ordered SnS0.5Se1.5 in Cm; LDA (remark: doubtful); CBM effective mass 0.57 m_0
Sr2Au3AgAl4 in C222, substitutional Cd impurity at the Al site (Cd_Al) (site 3 of 3), 1/12 substitution; r2SCAN+SOC; D(E) averaged from about 0.4 eV below to about 0.4 eV above EF 0.449 states/eV per atom
NiGe (nickel germanide), (10-10) film, ~10 Å thick, outermost Ni replaced by Pd; PBEsol; WF 4.72 eV
wurtzite zinc oxide in P63mc, substitutional Au impurity at the Zn site (Au_Zn), 1/18 substitution; r2SCAN; length of lattice vector a 3.241 Å; c-axis length 5.276 Å; doped-site bond distance d_avg, averaged over the 4 nearest neighbours 2.245 Å; relative change in mean atomic volume 1.583 %
Ba3Ga2Ge2(010) in Immm, t_film = 5.0 Å; PBEsol; γ_surf 0.69 J/m2
Mg2Cd2SeTe3 in Pmm2, neutral Cd vacancy (V_Cd) (next to 2 Se and 2 Te), 32-site supercell; PBEsol (remark: doubtful); total spin moment ms of the cell 0.288 μB; highest spin moment of any atom 0.055 μB
MgPbSnSe3(11-20) in P3m1, t_film = 4.1 Å; GW (G₀W₀@r2SCAN); theoretical minimum direct band gap 3.726 eV
Pb3Sn2S4Se in C2, Bi substituting for Pb (site 3 of 3), 1 in 15; HSE06; theoretical E_LUMO − E_HOMO 0.000 eV
ordered ZrIn0.5Al0.5 in Pmmm; HSE06; D(E) averaged from about 0.2 eV below to about 0.2 eV above EF 0.467 states/eV per atom; average electron speed at the Fermi level 6.216 10⁵ m/s
ordered GaP0.75Sb0.25 in P1, substitutional Sn impurity at the Sb site (Sn_Sb), 1/4 substitution; r2SCAN; ΔE_sub 0.92 eV
Sc3Bi2Se in C2/m; rev-vdW-DF2; D(E) averaged from about 0.4 eV below to about 0.4 eV above EF 0.479 states/eV per atom
SrRuSn3 in I4mm, substitutional Pb impurity at the Sn site (Pb_Sn) (6-fold site), 1/15 substitution; r2SCAN; ΔE_sub 0.35 eV
cubic double perovskite strontium aluminum tantalate; r2SCAN; theoretical largest energy gap near the Fermi level 4.114 eV; theoretical E_LUMO − E_HOMO 4.114 eV
Cu4O3 in I41/amd, C substituting for O (site 1 of 2), 1 in 12; PBEsol (remark: doubtful: it relaxed to a cell whose proportions differ from the given one's by over 8%); D(E) averaged from about 0.4 eV below to about 0.4 eV above EF 0.325 states/eV per atom; spin polarization near EF 1.80 %; total spin moment ms of the cell 2.426 μB; highest spin moment of any atom 0.333 μB
Nb2AlC MAX phase, substitutional Re impurity at the Al site (Re_Al), 1/8 substitution; HSE06 (remark: doubtful); ΔE_sub 2.14 eV
NiSnSb in Pmn21, (110) surface, 8.7 Å film; mBEEF; theoretical band gap 0.00 eV
Zr2PtGe in P21/m; vdW-DF3-opt1 (remark: doubtful: it includes the strain energy of another functional's geometry); ΔEf -0.94 eV atom⁻¹
MgRh4Se8 in F-43m; LDA; D(E) averaged from about 0.4 eV below to about 0.4 eV above EF 0.638 states/eV per atom
Ba2UCoO6 in Fm-3m; PBEsol+U; highest spin moment of any atom 2.627 μB
Mn4LiCo7Si4 in Immm, short dopant–dopant distance; HSE06 (remark: doubtful: it includes the strain energy of another functional's geometry); pairwise interaction energy ΔE_int (positive = repulsive) -0.225 eV
Al5BN3As3 in P3m1, substitutional C impurity at the N site (C_N) (site 1 of 3), 1/12 substitution; r2SCAN (remark: doubtful); ΔE_sub 1.14 eV
Zr2TiVS8 in P2/m, substitutional Se impurity at the S site (Se_S) (site 4 of 4), 1/16 substitution; SOGGA; D(E) averaged from about 0.4 eV below to about 0.4 eV above EF 0.299 states/eV per atom; spin polarization near EF 63.99 %; total spin moment ms of the cell 2.002 μB; highest spin moment of any atom 1.334 μB
Fr2BiF6 in P-3m1, (10-10) surface, 11.4 Å film; r2SCAN+SOC (remark: doubtful: it includes the strain energy of another functional's geometry); γ_surf 0.17 J/m2
BaSr5N3H3 in P31m; HSE06; volume 20.2 Å3/atom
NiAg2Cu4(100) in I4mm, t_film = 5.5 Å; r2SCAN (remark: doubtful: the cells may differ in a second way, such as a distortion that only some of them made, so their differences needn't come from the stated change); WF 4.39 eV
Gd2ZrO5(001) in Cmcm, t_film = 10.9 Å; HSEsol; IP 4.95 eV
KH3Cu2P2O8F2 in C2/m, neutral P vacancy (V_P), supercell size: 36 atoms, reference: pure elements; r2SCAN; ΔEf 11.00 eV
TaZnAl2 in P4/mmm, neutral Ta-on-Zn antisite, 32-atom cell, from the pure elements; r2SCAN; ΔEf 0.10 eV
Hf10VSnSb4 in C2, P substituting for Sb, 1 in 8; SevenNet-l3i5 (machine-learned potential); ΔE_sub -1.07 eV
PdPt3S4 in P42/m, substitutional I impurity at the S site (I_S), 1/16 substitution; r2SCAN; ΔE_sub 2.30 eV
Ti2VO6 in P42/mnm, neutral H interstitial, 36-atom cell; PBEsol; total spin moment ms of the cell 5 μB; highest spin moment of any atom 0.839 μB
Tl2PdClBr3(010) in Amm2, t_film = 20.2 Å; optB88-vdW; theoretical band gap 1.01 eV